{"formula": "trigonal ZnAl2", "sg": "P-3m1", "xc": "r²SCAN+D4", "E_f [eV per atom]": 0.0}
{"formula": "rhombohedral KHoO2", "sg": "R-3m", "xc": "HSE06", "remark": "4f levels left out", "calculated band gap [eV]": 5.6}
{"formula": "monoclinic Y6C2N(20-1)", "sg": "C2/m", "xc": "r2SCAN", "work function Φ [eV]": 3.8}
{"formula": "K4OI2", "sg": "I4/mmm", "xc": "r2SCAN", "volume [Å³/atom]": 35}
{"formula": "rhombohedral ordered NaI0.5Cl0.5", "sg": "R-3m", "xc": "HSE06", "calculated band gap [eV]": 4.3}
{"formula": "TiNbN2", "sg": "P4/mmm", "case": "dilute O solute", "xc": "r2SCAN", "solution energy of O on the N site [eV]": -3.82, "solution energy of O on the N site at saturation [eV]": 0.34, "ΔV per O-for-N substitution [Å3]": 1.4}
{"formula": "cubic MgPt15", "sg": "Im-3m", "case": "without spin polarization", "xc": "r2SCAN", "volume [Å³/atom]": 15}
{"formula": "tetragonal GeTe2", "sg": "I-42d", "xc": "r²SCAN+rVV10", "modulus of elasticity in shear [GPa]": 10, "modulus of elasticity in tension [GPa]": 24}
{"formula": "Sillén-type BaBiO2Br", "sg": "Cmcm", "xc": "r²SCAN+rVV10", "bulk modulus K [GPa]": 43}
{"formula": "hexagonal Hf2PdAl3(10-11)", "sg": "P63/mmc", "xc": "r2SCAN", "surface energy [J/m2]": 2.0}
{"formula": "triclinic Y7BiMn8Te8O48", "sg": "P-1", "xc": "r²SCAN+U", "density ρ [g/cm3]": 5.63, "decomposition energy (negative if stable) [meV atom⁻¹]": 2}
{"formula": "monoclinic NaBa17Cr12S36", "sg": "C2", "xc": "HSE06", "E_f [eV per atom]": -1.7}
{"formula": "orthorhombic La2Au(013)", "sg": "Pnma", "xc": "r2SCAN", "surface energy [J/m2]": 0.9}
{"formula": "Ca16AuSi7O32", "sg": "Cm", "xc": "r2SCAN", "volume [Å³/atom]": 14}
{"formula": "Zr6Cr7", "sg": "R-3m", "xc": "PBEsol", "density ρ [g/cm3]": 7.34, "decomposition energy (negative if stable) [meV atom⁻¹]": 91, "electronic density of states at the Fermi level N(E_F) [per eV per atom]": 1.07}
{"formula": "orthorhombic Nd3FeO6", "sg": "Cmc21", "xc": "r²SCAN+U", "remark": "4f moments left out", "maximum on-site magnetic moment [Bohr magnetons]": 3.74, "magnetization [T]": 0.39, "lowest energy among non-FM spin configurations, referenced to FM [meV per magnetic atom]": 1}